First-principles data

r2SCAN+rVV10 predicts that Co_3 cluster on the clean RuAl(110) surface (most stable configuration found, no reaction with the surface) (remark: this method missed its lab check; the program warned about an electronic state; the slab's magnetism may be an artefact) has a binding energy per atom relative to isolated adatoms (positive = bound) of 0.15 eV, a dissociation energy for loss of one atom as an isolated adatom of 0.49 eV and a per-atom atomisation energy of the adsorbed cluster into gas-phase atoms, leaving the clean slab of 4.15 eV.
r2SCAN+rVV10 gives a cluster of 2 copper atoms on the bare (001) face of C54 TiSi₂ (most stable structure found, including reactions with the surface) (remark: this method missed its lab check; may include a change of the surface itself; it reacts with the surface, and a lower structure may well be missing; the thin slab distorts; the surface is metastable, as it has a lower form) a binding energy per atom relative to isolated adatoms (positive = bound) of -0.26 eV.
r2SCAN+rVV10 predicts that Ta6 cluster on Rh(111) (most stable configuration found, no reaction with the surface) (remark: this method missed its lab check; a larger cell may hold a lower, longer shape; the slab's magnetism may be an artefact) has a binding energy per atom relative to isolated adatoms (positive = bound) of -0.18 eV, an E/atom above the bulk metal of 0.40 eV, a per-atom atomisation energy of the adsorbed cluster into gas-phase atoms, leaving the clean slab of 7.90 eV, a dissociation energy into adsorbed 4-atom and 2-atom clusters of 0.28 eV and a dissociation energy into adsorbed 3-atom and 3-atom clusters of 0.61 eV.
rev-vdW-DF2 gives Nb_2 on low-temperature (α) cristobalite SiO₂(101), 4.9 F·nm⁻² (most stable configuration found, no reaction with the surface) (remark: the same calculation in r2SCAN+rVV10 missed its lab check; rests on an intact structure that is metastable against reacting with the surface; a cluster changed between flat and heaped in this method; the flat form isn't level) a binding energy per atom relative to isolated adatoms (positive = bound) of 2.57 eV, a dissociation energy for loss of one atom as an isolated adatom of 5.14 eV and an E/atom above the bulk metal of 4.32 eV.